Simulation summary

* 3C-SiC (F-43m) containing 1.5×10²¹ cm⁻³ of substitutional P_C (3.12% of the C sublattice), periodic dopants in charge state q = 0, undoped lattice parameters from r2SCAN, w/o SOC: LAK on r2SCAN geometries (remark: not checked against measurements) rigid-band Fermi level above the CBM of the pristine host at the same electron density 0.627 eV, Fermi-level density of states N(EF) for the same number of electrons in rigid host bands 4e+21 per eV per cm³
* 3C-SiC (F-43m) containing 1.8×10²¹ cm⁻³ of substitutional Bi_Si (3.7% of the Si sublattice), periodic dopants in charge state q = 0, undoped lattice parameters from r2SCAN, w/o SOC: LAK on r2SCAN geometries (remark: not checked against measurements) rigid-band Fermi level above the CBM of the pristine host at the same electron density 0.694 eV, Fermi-level density of states N(EF) for the same number of electrons in rigid host bands 4.4e+21 per eV per cm³
* InGaZnO₄ (space group R3m) doped with 3.1×10²¹ cm⁻³ Hf on 25% of the In sites, ordered uncharged dopants in a crystal with separate gallium and zinc layers, r2SCAN-optimized lattice of the undoped material, spin-orbit effects ignored: DFT-r2SCAN (remark: not checked against measurements) rigid-band Fermi level above the CBM of the pristine host at the same electron density 1.979 eV, Fermi-level density of states N(EF) for the same number of electrons in rigid host bands 3.4e+21 per eV per cm³
* Sn-doped InP (F-43m, 7.3×10²⁰ cm⁻³, 3.7% of In sites substituted), ordered doping with neutral centers, lattice parameters constrained to undoped r2SCAN+rVV10 values, excluding spin-orbit coupling: HSE06 on r2SCAN geometries (remark: not checked against measurements; the sampled k-points may miss some valleys) Fermi energy above the conduction band edge for jellium doping of the pure host to the same electron density 1.020 eV
* InGaZnO4 (R3m) with Ge on 11.1% of the Zn sites (1.4×10²¹ cm⁻³), crystal with Ga and Zn in separate layers, periodic array of neutral dopants, at the undoped r2SCAN lattice, no spin-orbit coupling: DFT-r2SCAN (remark: not checked against measurements) rigid-band Fermi level above the CBM of the pristine host at the same electron density 1.875 eV, Fermi-level density of states N(EF) for the same number of electrons in rigid host bands 3.1e+21 per eV per cm³
* ZnO:Y (P63mc, [Y] = 1.2×10²¹ cm⁻³, 2.78% of Zn sites), periodic dopants in charge state q = 0, undoped lattice parameters from r2SCAN, w/o SOC: LAK on r2SCAN geometries (remark: not checked against measurements) Fermi level position with respect to the conduction band edge (EF − Ec) 1.158 eV
* Sb-doped Si₃Ge (P-4m2, 0.694% of Si sites substituted, 2.5×10²⁰ cm⁻³), ordered alloy, periodic array of neutral dopants, site beside 2 Si and 2 Ge, at the undoped r2SCAN lattice, site symmetry mm2, no spin-orbit coupling: TASK on r2SCAN geometries (remark: not checked against measurements; another form is close in energy, and other methods may prefer it; the sampled k-points may miss some valleys) Fermi energy above the conduction band edge for jellium doping of the pure host to the same electron density 0.299 eV
* heavily bismuth-doped germanium (Fd-3m, 3.12% of sites substituted, 1.4×10²¹ cm⁻³), neutral dopants in a periodic supercell, undoped r2SCAN lattice parameters, without SOC, CBM taken at L: DFT-r2SCAN (remark: not checked against measurements; the sampled k-points may miss some valleys) Fermi energy above the conduction band edge for jellium doping of the pure host to the same electron density 0.523 eV
* c-Ge (Fd-3m) at a substitutional As doping level of 8.1×10²⁰ cm⁻³ (atomic fraction 1.85%), neutral dopants in a periodic supercell, undoped r2SCAN lattice parameters, without SOC, CBM taken at L: TASK on r2SCAN geometries (remark: not checked against measurements; the sampled k-points may miss some valleys) Fermi energy above the conduction band edge for jellium doping of the pure host to the same electron density 0.451 eV
* Bi-doped 3C-SiC (F-43m, 4.5×10²⁰ cm⁻³, 0.926% of C sites substituted), periodic dopants in charge state q = 0, undoped lattice parameters from r2SCAN, w/o SOC: LAK on r2SCAN geometries (remark: not checked against measurements) Fermi energy above the conduction band edge for jellium doping of the pure host to the same electron density 0.296 eV
* InGaZnO4 (R3m) with Sb on 25% of the Zn sites (3.1×10²¹ cm⁻³), crystal with Ga and Zn in separate layers, periodic array of neutral dopants, at the undoped r2SCAN lattice, site symmetry m, no spin-orbit coupling: HSE06 on r2SCAN geometries (remark: not checked against measurements) Fermi energy above the conduction band edge for jellium doping of the pure host to the same electron density 2.116 eV
* In₂O₃:Zr (Ia-3, [Zr] = 9.5×10²⁰ cm⁻³, 3.12% of In sites), ordered neutral dopants, site CN = 6 (O neighbors), undoped-host lattice (r2SCAN), site sym. 2, w/o SOC: LAK on r2SCAN geometries (remark: not checked against measurements; another form is close in energy, and other methods may prefer it) Fermi level position with respect to the conduction band edge (EF − Ec) 1.127 eV
* SnO₂:As (P42/mnm, 6.25% of the Sn sublattice, [As] = 1.7×10²¹ cm⁻³), periodic dopants in charge state q = 0, undoped lattice parameters from r2SCAN, w/o SOC: DFT-r2SCAN (remark: not checked against measurements) Fermi energy above the conduction band edge for jellium doping of the pure host to the same electron density 1.587 eV
* β-Ga₂O₃ (C2/m) with substitutional Zr_Ga at a concentration of 3.2×10²¹ cm⁻³ (8.33% of Ga sites), neutral dopant in a periodic supercell, site coordinated by 6 O, undoped r2SCAN lattice parameters, without SOC: LAK on r2SCAN geometries (remark: not checked against measurements) Fermi energy above the conduction band edge for jellium doping of the pure host to the same electron density 1.889 eV
* GaAs (F-43m) with S on 3.7% of the As sites (8.1×10²⁰ cm⁻³), periodic array of neutral dopants, at the undoped r2SCAN lattice, no spin-orbit coupling: DFT-r2SCAN (remark: not checked against measurements; the Fermi level is uncertain; the sampled k-points may miss some valleys) Fermi level position with respect to the conduction band edge (EF − Ec) 0.911 eV
* P6_3mc ZnO with a substitutional Sb_Zn concentration of 5.9×10²⁰ cm⁻³ (1.39% of Zn sites), periodic dopant array, charge state q = 0, cell fixed to the undoped r2SCAN lattice, local symmetry 3m, no SOC: DFT-r2SCAN (remark: not checked against measurements; another form is close in energy, and other methods may prefer it) rigid-band Fermi level above the CBM of the pristine host at the same electron density 0.869 eV, Fermi-level density of states N(EF) for the same number of electrons in rigid host bands 1.4e+21 per eV per cm³
* In₂O₃ (Ia-3) at a substitutional Nb doping level of 1.9×10²¹/cm³ (6.25% of In positions), ordered neutral dopants, site CN = 6 (O neighbors), undoped-host lattice (r2SCAN), site sym. 2, w/o SOC: LAK on r2SCAN geometries (remark: not checked against measurements; another form is close in energy, and other methods may prefer it; the Fermi level is uncertain) Fermi level position with respect to the conduction band edge (EF − Ec) 1.497 eV
* ZnO:Br (P63mc, [Br] = 2.6×10²¹ cm⁻³, 6.25% of O sites), periodic dopants in charge state q = 0, undoped lattice parameters from r2SCAN, w/o SOC: DFT-r2SCAN (remark: not checked against measurements) rigid-band Fermi level above the CBM of the pristine host at the same electron density 1.769 eV, Fermi-level density of states N(EF) for the same number of electrons in rigid host bands 3.3e+21 per eV per cm³
* InGaZnO₄ (space group R3m) doped with 3.1×10²¹ cm⁻³ W on 25% of the Ga sites, Ga/Zn layer-ordered crystal, periodic neutral dopants on Cs sites, pristine r2SCAN cell, no SOC: TASK on r2SCAN geometries (remark: not checked against measurements; another form is close in energy, and other methods may prefer it; dopant states pin the Fermi level, so the carrier count is an estimate) rigid-band Fermi level above the CBM of the pristine host at the same electron density 0.714 eV, Fermi-level density of states N(EF) for the same number of electrons in rigid host bands 1.2e+21 per eV per cm³
* Si3Ge (P-4m2) with Sb on 2.08% of the Si sites (7.5×10²⁰ cm⁻³), ordered alloy, periodic array of neutral dopants, site beside 2 Si and 2 Ge, at the undoped r2SCAN lattice, site symmetry mm2, no spin-orbit coupling: DFT-r2SCAN (remark: not checked against measurements; another form is close in energy, and other methods may prefer it; the sampled k-points may miss some valleys) Fermi level position with respect to the conduction band edge (EF − Ec) 0.392 eV
* c-Si (Fd-3m) at a substitutional As doping level of 7.7×10²⁰ cm⁻³ (atomic fraction 1.56%), periodic dopants in charge state q = 0, undoped lattice parameters from r2SCAN, w/o SOC: DFT-r2SCAN (remark: not checked against measurements) rigid-band Fermi level above the CBM of the pristine host at the same electron density 0.237 eV, Fermi-level density of states N(EF) for the same number of electrons in rigid host bands 6e+21 per eV per cm³
* Si3Ge (P-4m2) with Bi on 12.5% of the Ge sites (1.5×10²¹ cm⁻³), ordered alloy, periodic array of neutral dopants, at the undoped r2SCAN lattice, no spin-orbit coupling: DFT-r2SCAN (remark: not checked against measurements) rigid-band Fermi level above the CBM of the pristine host at the same electron density 0.539 eV, Fermi-level density of states N(EF) for the same number of electrons in rigid host bands 7e+21 per eV per cm³
* Bi-doped SiGe (F-43m, 2.2×10²⁰ cm⁻³, 0.926% of Ge sites substituted), ordered alloy supercell, periodic charge-neutral doping, pristine r2SCAN lattice constants, SOC not included: DFT-r2SCAN (remark: not checked against measurements) rigid-band Fermi level above the CBM of the pristine host at the same electron density 0.105 eV, Fermi-level density of states N(EF) for the same number of electrons in rigid host bands 3.1e+21 per eV per cm³
* P6_3mc ZnO with a substitutional Hf_Zn concentration of 8.8×10²⁰ cm⁻³ (2.08% of Zn sites), periodic dopants in charge state q = 0, undoped lattice parameters from r2SCAN, w/o SOC: LAK on r2SCAN geometries (remark: not checked against measurements) rigid-band Fermi level above the CBM of the pristine host at the same electron density 1.437 eV, Fermi-level density of states N(EF) for the same number of electrons in rigid host bands 2.6e+21 per eV per cm³
* hexagonal SiC (4H, P6₃mc) with 3.0×10²¹ P atoms/cm³ occupying 6.25% of the Si positions, charge-neutral periodic doping, quasicubic site bonded to 4 carbon atoms, cell fixed to the undoped r2SCAN lattice, dopant site symmetry 3m, no spin-orbit interaction: LAK on r2SCAN geometries (remark: not checked against measurements; another form is close in energy, and other methods may prefer it; the Fermi level is uncertain) Fermi level position with respect to the conduction band edge (EF − Ec) 0.394 eV
* β-Ga₂O₃ (C2/m) with substitutional Hf_Ga at a concentration of 1.6×10²¹ cm⁻³ (4.17% of Ga sites), charge-neutral periodic doping, site bonded to 6 oxygen atoms, cell fixed to the undoped r2SCAN lattice, dopant site symmetry m, no spin-orbit interaction: HSE06 on r2SCAN geometries (remark: not checked against measurements) Fermi energy above the conduction band edge for jellium doping of the pure host to the same electron density 1.434 eV
* Sn-doped InAs (F-43m, 6.6×10²⁰ cm⁻³, 3.7% of In sites substituted), ordered doping with neutral centers, lattice parameters constrained to undoped r2SCAN+rVV10 values, excluding spin-orbit coupling: TASK on r2SCAN geometries (remark: not checked against measurements) rigid-band Fermi level above the CBM of the pristine host at the same electron density 1.285 eV, Fermi-level density of states N(EF) for the same number of electrons in rigid host bands 3.5e+21 per eV per cm³
* heavily antimony-doped silicon (Fd-3m, 3.12% of sites substituted, 1.5×10²¹ cm⁻³), periodic dopants in charge state q = 0, undoped lattice parameters from r2SCAN, w/o SOC: LAK on r2SCAN geometries (remark: not checked against measurements) Fermi level position with respect to the conduction band edge (EF − Ec) 0.352 eV
* ZnO (P63mc) with In on 2.08% of the Zn sites (8.8×10²⁰ cm⁻³), periodic array of neutral dopants, at the undoped r2SCAN lattice, no spin-orbit coupling: DFT-r2SCAN (remark: not checked against measurements) Fermi energy above the conduction band edge for jellium doping of the pure host to the same electron density 1.064 eV
* P6_3mc GaN with a substitutional Si_Ga concentration of 9.2×10²⁰ cm⁻³ (2.08% of Ga sites), periodic dopants in charge state q = 0, undoped lattice parameters from r2SCAN, w/o SOC: TASK on r2SCAN geometries (remark: not checked against measurements) Fermi level position with respect to the conduction band edge (EF − Ec) 1.147 eV
* SnO2 (P42/mnm) with F on 3.12% of the O sites (1.7×10²¹ cm⁻³), periodic array of neutral dopants, at the undoped r2SCAN lattice, no spin-orbit coupling: DFT-r2SCAN (remark: not checked against measurements) Fermi energy above the conduction band edge for jellium doping of the pure host to the same electron density 1.587 eV
* P6_3mc ZnO with a substitutional Ti_Zn concentration of 8.8×10²⁰ cm⁻³ (2.08% of Zn sites), periodic dopants in charge state q = 0, undoped lattice parameters from r2SCAN, w/o SOC: DFT-r2SCAN (remark: not checked against measurements) Fermi energy above the conduction band edge for jellium doping of the pure host to the same electron density 1.481 eV